Simulation summary

formula  case  method  remark  solute binding energy relative to a substitutional site in bulk Cu, negative if bound [eV]
Al dopant at the fcc-Cu Σ27[1$\bar{1}$0](115) STGB  solute replacing Cu at 2.0 Å from the GB plane, coverage of 1 atom per 1.00 nm²  r2SCAN  this method missed its lab check  -0.02